r2SCAN run on MgZnO2 (space group 26, Pmc2₁) with an W concentration of 6.6×10²⁰ cm⁻³ on Mg sites (3.12% of them), ordered alloy, periodic neutral dopants, undoped r2SCAN lattice parameters, site sym. m, w/o SOC (remark: not checked against measurements; another form is close in energy, and other methods may prefer it) finished: theoretical mean energy of the majority-spin W d level in the gap (above the valence band edge) = 2.22 eV, theoretical bottom of the majority-spin W d level in the gap (above the valence band edge) = 2.11 eV, theoretical top of the majority-spin W d level in the gap (above the valence band edge) = 2.33 eV, filling of the majority-spin W d level in the gap = 100 %, share on W of the majority-spin W d level in the gap = 67 %